Calculated properties

Calculations on Mn2Sc2S5 (Cm) with r2SCAN+rVV10 yield a max. atomic moment of 4.31 μB, a J_s of 0.00 T and an energy of the lowest non-ferromagnetic order relative to the ferromagnetic state of -51 meV per magnetic atom.

With r2SCAN+U+rVV10, we obtain for Bi₂HfNiO₆ (P2₁/c, monoclinic) a max. atomic moment of 1.68 μB and an energy of the lowest non-ferromagnetic order relative to the ferromagnetic state of -45 meV per magnetic atom.

With r2SCAN+rVV10, we obtain for Cr₂MgTe₅Zr (Cm, monoclinic) a max. atomic moment of 3.69 μB, a J_s of 0.00 T, an unsigned degree of spin polarisation at E_F of 0.00 % and an energy of the lowest non-ferromagnetic order relative to the ferromagnetic state of -7 meV per magnetic atom.

With r2SCAN+U, we obtain for CoIr₂NiO₆ (Pmn2₁, orthorhombic) a max. atomic moment of 2.61 μB and an energy of the lowest non-ferromagnetic order relative to the ferromagnetic state of -72 meV per magnetic atom.

Calculations on Li₃Mn₂Ni₁₀O₁₆ (P222₁, orthorhombic) with r2SCAN+U yield a max. atomic moment of 2.71 μB, a J_s of 0.00 T and an energy of the lowest non-ferromagnetic order relative to the ferromagnetic state of -61 meV per magnetic atom.

Calculations on K2NiF4-type Ba2RuO4 (I4/mmm) with r2SCAN meta-GGA (remark: the magnetic order is undecided) yield a max. atomic moment of 1.14 μB, a J_s of 0.22 T, an unsigned degree of spin polarisation at E_F of 92 % and an energy of the lowest non-ferromagnetic order relative to the ferromagnetic state of 2 meV per magnetic atom.

Calculations on MoS2-type ReN2 (P63/mmc) with r2SCAN meta-GGA yield a max. atomic moment of 0.26 μB, a J_s of 0.00 T, an unsigned degree of spin polarisation at E_F of 0.00 % and an energy of the lowest non-ferromagnetic order relative to the ferromagnetic state of -8 meV per magnetic atom.

Calculations on TaFe2Rh (Fm-3m) with r2SCAN meta-GGA yield a max. atomic moment of 2.83 μB, a J_s of 1.13 T, an unsigned degree of spin polarisation at E_F of 9 % and an energy of the lowest non-ferromagnetic order relative to the ferromagnetic state of 150 meV per magnetic atom.